| formula | case | theory | remark | result |
|---|---|---|---|---|
| C vacancy (V_C) near the Al$_{2}$O$_{3}$/4H-SiC(0001) interface | Si-coordinated site (CN = 4) in 4H-SiC, d = 1.4 Å from interface 1, (0001) Si face in contact with Al$_{2}$O$_{3}$ | HSE | one site in one model; the defect moves or rebonds away from this site; not converged with the cell's size; this method missed its lab check | (+4/+2) charge transition level above the VBM of 4H-SiC 0.27 eV; E$_{CBM}$ − ε(+4/+2) in 4H-SiC 2.86 eV; ε(+4/+2) − E$_{VBM}$, a-Al$_{2}$O$_{3}$ 1.86 eV; thermodynamic transition level (+4/+2), energy below the conduction band minimum of amorphous Al$_{2}$O$_{3}$ 3.58 eV |
| Si vacancy (V_Si) near the SiO$_{2}$/4H-SiC(1$\bar{1}$00) interface | on the 4H-SiC side, 2.1 Å from interface 2, site with 4 C nearest neighbors | HISS | one site in one model; a metastable level in HSE06; the defect moves or rebonds away from this site; includes a wider rearrangement of the stack; the same calculation in HSE06 missed its lab check | (0/-1) charge transition level above the VBM of 4H-SiC 3.37 eV |